DFT results

## L12 Cu3Pd [Pm-3m]
BEEF-vdW results
DOS within ~0.4 eV of EF: 0.355 states/eV per atom